According to r2SCAN+rVV10 with HSE06 band edges, the orthorhombic PbO(100)/tetragonal PtS(112) interface has a barrier height for holes going from the film to the substrate of -1.02 eV and a barrier height for electrons going from the substrate to the film of 0.31 eV.
According to r2SCAN+rVV10 with HSE06 band edges, Pnma GeS(001) on Fd-3m MgSc2S4(110) has a barrier height for holes going from the film to the substrate of 1.48 eV and a barrier height for electrons going from the substrate to the film of 0.56 eV.
According to r2SCAN+rVV10 with HSE06 band edges, the TiO2(101) (I41/amd)/trigonal Pr2O3(0001) interface (remark: 4f levels left out) has a barrier height for holes going from the film to the substrate of -0.62 eV and a barrier height for electrons going from the substrate to the film of -2.23 eV.
At the r2SCAN+rVV10 with HSE06 band edges level, the CsCl-type TlCl(110)/orthorhombic YF3(010) interface shows a barrier height for holes going from the film to the substrate of 4.32 eV and a barrier height for electrons going from the substrate to the film of -3.73 eV.
According to r2SCAN+rVV10 with HSE06 band edges, R-3m CaGa2As2(10-14) on R-3m YOF(0001) has a barrier height for holes going from the film to the substrate of 4.92 eV and a barrier height for electrons going from the substrate to the film of -1.34 eV.
According to r2SCAN+rVV10 with HSE06 band edges, the tetragonal BaTiO3(110)/monoclinic La2Si2O7(011) interface has a barrier height for holes going from the film to the substrate of -0.15 eV and a barrier height for electrons going from the substrate to the film of -3.82 eV.
At the r2SCAN+rVV10 with HSE06 band edges level, the orthorhombic Rh2O3(100)/wurtzite-derived Zn2PN3(100) interface shows a barrier height for holes going from the film to the substrate of 0.74 eV and a barrier height for electrons going from the substrate to the film of -0.91 eV.
At the r2SCAN+rVV10 with HSE06 band edges level, F-43m BN(100) on C2/m In2Ge2O7(010) shows a barrier height for holes going from the film to the substrate of 2.46 eV and a barrier height for electrons going from the substrate to the film of 4.38 eV.
At the r2SCAN+rVV10 with HSE06 band edges level, Pm-3m K3OI(100) on I4/mmm Ca4Bi2O(001) shows a barrier height for holes going from the film to the substrate of -2.91 eV and a barrier height for electrons going from the substrate to the film of -1.48 eV.
According to r2SCAN+rVV10 with HSE06 band edges, the trigonal CaZn2As2(0001)/tetragonal CuBSe2(110) interface has a barrier height for holes going from the film to the substrate of 0.95 eV and a barrier height for electrons going from the substrate to the film of -0.18 eV.
At the r2SCAN+rVV10 with HSE06 band edges level, the pyroxene-type BiGaO3(001)/monoclinic La2Si2O7(011) interface shows a barrier height for holes going from the film to the substrate of 0.06 eV and a barrier height for electrons going from the substrate to the film of -3.95 eV.
At the r2SCAN+rVV10 with HSE06 band edges level, P42/mnm GeO2(110) on P-4m2 AlInAs2(100) [zincblende (110)] shows a barrier height for holes going from the film to the substrate of -2.68 eV and a barrier height for electrons going from the substrate to the film of -0.32 eV.
At the r2SCAN+rVV10 with HSE06 band edges level, the cubic BP(110)/half-Heusler HoAuSn(110) interface (remark: 4f levels left out) shows a barrier height for holes going from the film to the substrate of -1.25 eV and a barrier height for electrons going from the substrate to the film of 0.66 eV.
According to r2SCAN+rVV10 with HSE06 band edges, the tetragonal SnO2(100)/orthorhombic Sb2Se3(100) interface has a barrier height for holes going from the film to the substrate of -2.66 eV and a barrier height for electrons going from the substrate to the film of -1.14 eV.
At the r2SCAN+rVV10 with HSE06 band edges level, the cubic C(110)/monoclinic Zn3Mo2O9(001) interface shows a barrier height for holes going from the film to the substrate of 0.48 eV and a barrier height for electrons going from the substrate to the film of 1.38 eV.
At the r2SCAN+rVV10 with HSE06 band edges level, the tetragonal AlGaAs2(100) [zincblende (110)]/cubic CuBr(110) interface (remark: not checked against measurements) shows a barrier height for holes going from the film to the substrate of 0.73 eV and a barrier height for electrons going from the substrate to the film of 0.29 eV.
According to r2SCAN+rVV10 with HSE06 band edges, the hexagonal WS2(0001)/orthorhombic BaTiO3(100) interface has a barrier height for holes going from the film to the substrate of 1.67 eV and a barrier height for electrons going from the substrate to the film of -0.35 eV.
At the r2SCAN+rVV10 with HSE06 band edges level, the tetragonal MgF2(100)/rhombohedral LaAlO3(11-20) interface shows a barrier height for holes going from the film to the substrate of -3.19 eV and a barrier height for electrons going from the substrate to the film of 1.20 eV.
According to r2SCAN+rVV10 with HSE06 band edges, the tetragonal MgH2(101)/triclinic HfZrO4(101) [baddeleyite (-101)] interface has a barrier height for holes going from the film to the substrate of 1.37 eV and a barrier height for electrons going from the substrate to the film of 0.88 eV.
At the r2SCAN+rVV10 with HSE06 band edges level, the cubic Mg3NF3(100)/hexagonal CaIn2P2(10-10) interface shows a barrier height for holes going from the film to the substrate of -4.13 eV and a barrier height for electrons going from the substrate to the film of 0.22 eV.
At the r2SCAN+rVV10 with HSE06 band edges level, the tetragonal AgTaF6(110)/cubic K2PdCl6(110) interface shows a barrier height for holes going from the film to the substrate of 0.11 eV and a barrier height for electrons going from the substrate to the film of 3.17 eV.
At the r2SCAN+rVV10 with HSE06 band edges level, the cubic LaP(100)/rock-salt MgO(100) interface shows a barrier height for holes going from the film to the substrate of 3.23 eV and a barrier height for electrons going from the substrate to the film of -3.38 eV.
According to r2SCAN+rVV10 with HSE06 band edges, Fm-3m K2SnCl6(110) on R-3m B(11-20) has a barrier height for holes going from the film to the substrate of -3.87 eV and a barrier height for electrons going from the substrate to the film of -2.22 eV.
At the r2SCAN+rVV10 with HSE06 band edges level, R-3m Al4C3(0001) on Cm ScAl3N4(010) [wurtzite (11-20)] shows a barrier height for holes going from the film to the substrate of 1.41 eV and a barrier height for electrons going from the substrate to the film of -1.48 eV.
According to r2SCAN+rVV10 with HSE06 band edges, the hexagonal CdS(10-10)/tetragonal BaMoO4(101) interface has a barrier height for holes going from the film to the substrate of 1.64 eV and a barrier height for electrons going from the substrate to the film of -1.69 eV.
At the r2SCAN+rVV10 with HSE06 band edges level, P63/mmc K3P(0001) on Pnnm OsAs2(001) shows a barrier height for holes going from the film to the substrate of 0.20 eV and a barrier height for electrons going from the substrate to the film of -0.18 eV.
At the r2SCAN+rVV10 with HSE06 band edges level, the monoclinic SrGeO3(10-1)/rhombohedral YOF(0001) interface shows a barrier height for holes going from the film to the substrate of -0.60 eV and a barrier height for electrons going from the substrate to the film of -1.99 eV.
According to r2SCAN+rVV10 with HSE06 band edges, the tetragonal BaWO4(001)/orthorhombic LaYO3(100) interface has a barrier height for holes going from the film to the substrate of -1.43 eV and a barrier height for electrons going from the substrate to the film of -1.57 eV.
According to r2SCAN+rVV10 with HSE06 band edges, the cubic AlP(110)/tetragonal AgGaS2(110) interface, lattice match 2 (remark: this method missed its lab check) has a barrier height for holes going from the film to the substrate of 0.12 eV and a barrier height for electrons going from the substrate to the film of 0.12 eV.
According to r2SCAN+rVV10 with HSE06 band edges, the cubic CsF(100)/cubic InAs(100) interface has a barrier height for holes going from the film to the substrate of -4.20 eV and a barrier height for electrons going from the substrate to the film of 2.86 eV.
At the r2SCAN+rVV10 with HSE06 band edges level, the tetragonal AlInAs2(112) [zincblende (110)]/orthorhombic LaYO3(100) interface shows a barrier height for holes going from the film to the substrate of 2.50 eV and a barrier height for electrons going from the substrate to the film of -2.45 eV.
According to r2SCAN+rVV10, the cubic GaN(111)B/cubic BP(111)A interface, lattice match 4 (remark: not checked against measurements) has a barrier height for holes going from the film to the substrate of -1.82 eV and a barrier height for electrons going from the substrate to the film of -1.05 eV.